At the r²SCAN+D3(BJ) level, a two-dimensional (2D) nanosheet of AsSe2 (C2/m) (3 ML) shows an ionization potential of 4.86 eV.
At the PBEsol level, the (001) surface of ordered Mg0.5Zn0.5Te (Pnma) (film 11.5 angstroms in thickness) shows an ionization potential of 4.86 eV.
According to vdW-DF, the (100) surface of PbO2 (I4/m) (film 11.2 angstroms in thickness) has an ionization potential of 7.22 eV.
At the PBEsol level, the (001) surface of tolovkite (IrSbS) (film 9.0 angstroms in thickness) shows an ionization potential of 4.92 eV.
At the r2SCAN level, the (110) surface of NiTaO4 (I41md) (film 11.6 angstroms in thickness) shows an ionization potential of 7.72 eV.
According to HSE03, a two-dimensional (2D) nanosheet of CdI2 has an ionization potential of 6.91 eV.
According to r2SCAN, the (11-20) surface of CsClF6 (R-3) (film 11.8 angstroms in thickness) has an ionization potential of 8.07 eV.
At the TM level, the (100) surface of CaPtH4 (Immm) (film 3.9 angstroms in thickness) shows an ionization potential of 6.08 eV.
At the HISS level, the (010) surface of ordered AlAs0.6Sb0.4 (Imm2) (film 10.4 angstroms in thickness) shows an ionization potential of 5.78 eV.
At the PBEsol level, the (100) surface of AgZn2GaO4 (I-42m) (film 7.2 angstroms in thickness) shows an ionization potential of 6.82 eV.
At the rev-vdW-DF2 level, a two-dimensional (2D) nanosheet of ordered HfS0.2Se1.8 (Cm) (1 monolayer) shows an ionization potential of 5.75 eV.
According to r²SCAN+D4, the (100) surface of CdZn2S3 (Imm2) (film 3.9 angstroms in thickness) has an ionization potential of 6.26 eV.
According to PBEsol+D3, the (100) surface of Ca2ZnNAs (P21/m) (film 19.0 angstroms in thickness) has an ionization potential of 1.94 eV.
According to WC, the (11-20) surface of BaCuSb (P63/mmc) (9.1 Å film) has an ionization potential of 3.26 eV.
According to r2SCAN, the (100) surface of ordered Ga0.5Al0.5N (Pca21) (film 8.2 angstroms in thickness) has an ionization potential of 5.83 eV.
At the vdW-DF3-opt2 level, the (100) surface of CsGaSe2 (C2/c) (film 10.5 angstroms in thickness) shows an ionization potential of 4.91 eV.